formula, symmetry, case, theory, remark, defect formation enthalpy ΔHf [eV]
Y7Pt2Se2, Imm2, "neutral yttrium monovacancy (next to 2 Pt and 2 Se), 33-atom cell, from the pure elements", r2SCAN+SOC, doubtful: it includes the strain energy of another functional's geometry, 2.7
W3VS5Se3, P3m1, "neutral selenium monovacancy (site 3 of 3), 36-atom cell, from the pure elements", rVV10, -, 2.4